Crystal & Space group & Functional & Remark & Formation energy [eV/atom] \\
\hline
Ge2 Si1 Ti3 W3 & P6̄2m & HSE06 & - & -0.43 \\
B4PAsSb2 & R3m & PBEsol & - & 0.18 \\
YAlIn2N4 & P-42m & PBEsol & - & -0.66 \\
Sr2AuSb & P4/mmm & LDA & - & -0.88 \\
F2 Hf1 Te1 & R3m & PBEsol & - & -2.43 \\
Li2 Mg1 Pb1 Se4 & I4̄ & r²SCAN+rVV10 & - & -0.98 \\
ordered MoGe₀.₄Si₀.₆ & P4/mmm & rev-vdW-DF2 & - & -0.01 \\
Ba2 Br2 Hg1 O2 & C2/m & PBEsol & - & -2.08 \\
Ga1 O6 Sc1 Zn3 & R3m & r²SCAN+D3(BJ) & - & -2.26 \\
Al1 Ge1 W6 & Pm3̄ & LDA & doubtful: it includes the strain energy of another functional's geometry & 0.00 \\
Ag1 Al1 Sc1 Y1 & F4̄3m & rSCAN & - & -0.40 \\
Br4 H2 I1 In1 & P1 & r²SCAN+D3(BJ) & - & -0.70 \\
SnGeSi & P-3m1 & LDA & - & 0.09 \\
Co6 Ge2 Si1 & P6̄2m & r2SCAN & doubtful & -0.06 \\
Li1 Na2 S4 Ta1 & P4̄2m & LDA & - & -1.15 \\
Zr5Pt3 & P-4m2 & PET-MAD-S 1.6 (machine-learned potential) & - & -0.74 \\
Bi1 C2 In1 Y6 & Fm3̄m & SCAN & - & -0.77 \\
Ca6Sn2NF & Fm-3m & HSE06 & - & -1.32 \\
Co1 Ir1 Sc8 & P1̄ & PET-OMat-S (machine-learned potential) & - & -0.29 \\
zircon-type ScVO₄ & I4₁/amd & LDA & - & -3.24 \\
N3 Ti1 W2 & R32 & PET-MAD-S 1.6 (machine-learned potential) & - & -0.90 \\
ScAgSeTe & R-3m & LDA & doubtful: it includes the strain energy of another functional's geometry & -0.86 \\
Ba1 In1 Zn1 & C2/m & optB88-vdW & doubtful: it includes the strain energy of another functional's geometry & -0.39 \\
Ag1 Au1 Mg1 Y1 & F4̄3m & PET-OMAD-S (machine-learned potential) & - & -0.57 \\
Al1 As6 Bi1 In6 & R3m & PET-MAD-S 1.6 (machine-learned potential) & - & -0.32 \\
Ni1 Pt1 Ta6 & Pm3̄ & WC & doubtful: it includes the strain energy of another functional's geometry & -0.24 \\
ordered Mg₀.₅Zn₀.₅Se₀.₂₅Te₀.₇₅ & Cm & MACE-MPA-0 (machine-learned potential) & - & -0.75 \\
In2 Mg2 Se3 Te2 & P3̄m1 & LDA & - & -0.73 \\
ordered Au₂AgZn₀.₅Cd₀.₅ & I4/mmm & PBEsol & - & -0.12 \\
Ag1 Ta1 Ti1 W1 & P4mm & MACE-MPA-0 (machine-learned potential) & - & 0.06 \\
Cu3 Ru5 & Amm2 & LDA & doubtful: it includes the strain energy of another functional's geometry & 0.31 \\
Cs1 F6 Li1 Pt1 & P312 & r2SCAN & - & -2.34 \\